Computed values

Within rev-vdW-DF2//r2SCAN+rVV10, the etch step (*O)3SiF + H2(g) → (*O)2SiHF + *OH (H2 breaking the Si-O back bond) on α-cristobalite SiO2(101) with 4.9 single silanols per nm² (1.63 nm² cell) (remark: r2SCAN+rVV10 missed its lab check on barriers) is found to have an intrinsic activation barrier (referenced to the adsorbed reactants) of 2.45 eV, a transition-state energy minus the sum of the isolated reactant energies of 2.38 eV and a reverse barrier of 0.95 eV.